Calculated properties

TiCoAl(101̄0) surface (P6₃/mmc, hexagonal) (7.2 Å film) was studied in vdW-DF2, where its DOS within ~0.2 eV of E_F equals 0.664 states/eV per atom.

Within r2SCAN+rVV10, B19 WIr is found to have a DOS within ~0.2 eV of E_F of 0.590 states/eV per atom and an average Fermi velocity of 5.997 10⁵ m/s.

SrMgPd(100) surface (Pnma, orthorhombic) (15.0 Å film) was studied in optB88-vdW (remark: doubtful), where its DOS within ~0.2 eV of E_F equals 0.483 states/eV per atom.

Within PBEsol, the (111) surface of Ca6Mg2O (Fm-3m) (11.7 Å film) is found to have a DOS within ~0.2 eV of E_F of 0.900 states/eV per atom.

Co₂AgCu(112̄0) surface (R3m, rhombohedral) (5.2 Å film) was studied in HSE06, where its DOS within ~0.2 eV of E_F equals 0.199 states/eV per atom, its DOS spin polarization near E_F equals 19.33 % and its largest on-site spin moment equals 2.206 Bohr magnetons.

Within r²SCAN, Ti2Fe (I4/mmm) is found to have a DOS within ~0.2 eV of E_F of 1.066 states/eV per atom and an average Fermi velocity of 2.599 10⁵ m/s.

Hf₂ZrCo₃(110) surface (P4/mmm, tetragonal) (8.8 Å film) was studied in PBEsol, where its DOS within ~0.2 eV of E_F equals 0.734 states/eV per atom and its DOS spin polarization near E_F equals -1.24 %.

Within r2SCAN+rVV10, lithium ozonide(100) surface (Imm2, orthorhombic) (6.8 Å film) is found to have a DOS within ~0.2 eV of E_F of 0.386 states/eV per atom.

Within WC, diyttrium carbide electride(112̄0) surface (10.7 Å film) is found to have a DOS within ~0.2 eV of E_F of 0.884 states/eV per atom.

Ta₃GeSi₅(001) surface (C2, monoclinic) (19.8 Å film) was studied in r²SCAN, where its DOS within ~0.2 eV of E_F equals 0.482 states/eV per atom.

A (101̄0)-oriented film of Li₃YAs₂ (about 11 Å thick (on the ordered crystal's own axes), with In for the outermost Li) was studied in optB86b-vdW, where its DOS within ~0.2 eV of E_F equals 0.278 states/eV per atom.

The (11-20) surface of Ba2Pd6SiAs (R-3m) (10.0 Å film) was studied in PBEsol, where its DOS within ~0.2 eV of E_F equals 0.312 states/eV per atom.